amorphous InGaZnO₄ with a low mass density of 5.24 g cm⁻³, O atom (bonded to 2 In and 2 Zn; 2.98 Å from the defect) at interstitial H (charge -1; as a hydroxyl; nearest metals Zn at 2.7 Å, In at 2.8 Å, Ga at 2.8 Å, In at 3.0 Å and Zn at 3.1 Å)
functional: DFT (r2SCAN)
remark: such values missed their lab check; a learned potential made the glass; metals trap two of the electrons, and in HSE06 such forms are almost never as stable as charge +1; includes a lasting rearrangement of the glass
¹⁷O NMR quadrupolar coupling parameter C_Q: 3.01 MHz
electric-field-gradient (EFG) asymmetry η: 0.20